DFT results

| formula | system | method | remark | D_0 [eV] |
|---|---|---|---|---|
| gas-phase dissociation Zr(NEt2) → Zr + NEt2 | - | ωB97M-V//ωB97X-D3(BJ) | not checked against measurements; a ground state's spin is unsure; an atom's spin-orbit lowering may be too small | 3.37 |
| gas-phase dissociation GeCl3(StBu) → GeCl3 + StBu | - | ωB97M-V//ωB97X-D3(BJ) | not checked against measurements | 3.08 |
| cleavage of the AsHBr–H bond in gas-phase AsH2Br | - | B2GP-PLYP-D3(BJ)//ωB97X-D3(BJ) | not checked against measurements | 2.84 |
| cleavage of the VOCl–O bond in gas-phase VO2Cl | - | ωB97M-V//ωB97X-D3(BJ) | not checked against measurements; unsure, as CCSD(T) disagrees | 4.94 |
| gas-phase dissociation Ge(OH)(dmap) → Ge(OH) + dmap | dmap: 1-dimethylamino-2-propoxo | r2SCAN-D4//ωB97X-D3(BJ) | not checked against measurements | 4.14 |
| cleavage of the InI2–F bond in gas-phase InFI2 | - | CCSD(T)//ωB97X-D3(BJ) | not checked against measurements | 4.50 |
| cleavage of the AsH–I bond in gas-phase AsHI | - | PBE0-D3(BJ)//ωB97X-D3(BJ) | not checked against measurements | 2.16 |
| gas-phase dissociation InMe3(NCMe) → InMe2(NCMe) + CH3 | NCMe: acetonitrile | r2SCAN-D4//ωB97X-D3(BJ) | not checked against measurements | 2.51 |
| gas-phase dissociation YH(NHMe)2 → Y(NHMe)2 + H | - | r2SCAN-D4//ωB97X-D3(BJ) | not checked against measurements | 2.95 |
| gas-phase dissociation As(vinyl)3 → As(vinyl)2 + C2H3 | - | PBE0-D3(BJ)//ωB97X-D3(BJ) | not checked against measurements | 2.75 |
| gas-phase dissociation AlMe(OSiMe3) → AlMe + OSiMe3 | - | PBE0-D3(BJ)//ωB97X-D3(BJ) | not checked against measurements | 4.19 |
| the gas-phase dissociation TeOF2 → TeF2 + O | - | B2GP-PLYP-D3(BJ)//ωB97X-D3(BJ) | not checked against measurements | 4.34 |
| the gas-phase dissociation HfCl(OH)2 → Hf(OH)2 + Cl | - | r2SCAN-D4//ωB97X-D3(BJ) | not checked against measurements | 5.65 |
| the gas-phase dissociation NHBr2 → NHBr + Br | - | CCSD(T)//ωB97X-D3(BJ) | not checked against measurements | 1.62 |
| gas-phase dissociation MoCpMe2 → MoMe2 + Cp | - | B2GP-PLYP-D3(BJ)//ωB97X-D3(BJ) | not checked against measurements; a ground state's spin is unsure | 3.45 |
| gas-phase dissociation InCl2(OPh) → InCl2 + OPh | - | r2SCAN-D4//ωB97X-D3(BJ) | not checked against measurements | 2.02 |
| gas-phase dissociation BCl2(NMe3) → BCl2 + NMe3 | - | B2GP-PLYP-D3(BJ)//ωB97X-D3(BJ) | not checked against measurements | 1.45 |
| gas-phase dissociation IrCp(CO)2 → Ir(CO)2 + Cp | - | PBE0-D3(BJ)//ωB97X-D3(BJ) | not checked against measurements | 4.13 |
| cleavage of the SiFCl2–F bond in gas-phase SiF2Cl2 | - | B2GP-PLYP-D3(BJ)//ωB97X-D3(BJ) | not checked against measurements | 6.69 |
| cleavage of the CHClBr–Br bond in gas-phase CHClBr2 | - | CCSD(T)//ωB97X-D3(BJ) | not checked against measurements | 2.51 |
| gas-phase dissociation GaMeEt → GaMe + C2H5 | - | PBE0-D3(BJ)//ωB97X-D3(BJ) | not checked against measurements | 1.23 |
| cleavage of the MoF4Cl–F bond in gas-phase MoF5Cl | - | PBE0-D3(BJ)//ωB97X-D3(BJ) | not checked against measurements | 3.30 |
| gas-phase dissociation NMe2Pr → (CH3)2NCH2CH2 + CH3 | parent molecule: N,N-dimethylpropylamine | PBE0-D3(BJ)//ωB97X-D3(BJ) | not checked against measurements | 3.67 |
| bond scission in a free Rh(OAc)2 molecule to form Rh(OAc) and OAc | - | B2GP-PLYP-D3(BJ)//ωB97X-D3(BJ) | not checked against measurements | 3.97 |
| dissociation of an isolated Fe(allyl) molecule into atomic iron and an allyl radical | - | PBE0-D3(BJ)//ωB97X-D3(BJ) | not checked against measurements; a ground state's spin is unsure | 1.44 |
| gas-phase dissociation InH2(OiPr) → InH(OiPr) + H | - | B2GP-PLYP-D3(BJ)//ωB97X-D3(BJ) | not checked against measurements | 2.83 |
| gas-phase dissociation GeEtCl → GeEt + Cl | - | ωB97M-V//ωB97X-D3(BJ) | not checked against measurements | 4.18 |
| gas-phase dissociation WO2(NEtMe)2 → WO(NEtMe)2 + O | - | PBE0-D3(BJ)//ωB97X-D3(BJ) | not checked against measurements | 7.15 |
| cleavage of the ZnH–Br bond in gas-phase ZnHBr | - | B2GP-PLYP-D3(BJ)//ωB97X-D3(BJ) | not checked against measurements | 4.03 |
| gas-phase dissociation Ru(allyl)I(CO)2 → Ru(allyl)(CO)2 + I | - | PBE0-D3(BJ)//ωB97X-D3(BJ) | not checked against measurements | 2.16 |
| the gas-phase dissociation SeH(NHMe) → SeH + NHMe | - | B2GP-PLYP-D3(BJ)//ωB97X-D3(BJ) | not checked against measurements | 2.15 |
| gas-phase dissociation SnMe(OMe) → Sn(OMe) + CH3 | - | B2GP-PLYP-D3(BJ)//ωB97X-D3(BJ) | not checked against measurements | 2.43 |